Within r2SCAN, MgTiPdZn (F-43m) is found to have a theoretical E_g of 0.00 eV. Ti2Se (C2/m) was studied in HSE06, where its theoretical E_g equals 0.00 eV. MnGeO (Cm) was studied in HSE06, where its theoretical E_g equals 0.00 eV. Within HSE06, Ac3FeO6 (Cmc21) is found to have a theoretical E_g of 4.23 eV. Sc2AlCrS6 (R3) was studied in HSE06, where its theoretical E_g equals 1.98 eV. PuTc2Ge2C (P4/mmm) was studied in r2SCAN, where its theoretical E_g equals 0.00 eV. Within r2SCAN, Y2NiGe4 (Amm2) is found to have a theoretical E_g of 0.00 eV. Sr2Au2BiSb (P-6m2) was studied in r²SCAN+rVV10, where its theoretical E_g equals 0.00 eV. Within HSE06, Ba2YTe3 (C2/m) is found to have a theoretical E_g of 0.00 eV. ThInH (Cmcm) was studied in r2SCAN, where its theoretical E_g equals 0.00 eV. Mn2GeI6 (P-31m) was studied in HSE06, where its theoretical E_g equals 3.34 eV. Sr3Ca5Mn3Fe5O24 (P1) was studied in HSE06, where its theoretical E_g equals 0.00 eV. Ni2HfSi (P6_3/mmc) was studied in HSE06, where its theoretical E_g equals 0.00 eV. Within HSE06, Fr2Li2GeO4 (P-1) is found to have a theoretical E_g of 4.59 eV. RbNa2In3Br6 (C2/m) was studied in HSE06, where its theoretical E_g equals 3.17 eV. Hf4Fe4Ge7 (I4/mmm) was studied in r2SCAN, where its theoretical E_g equals 0.00 eV.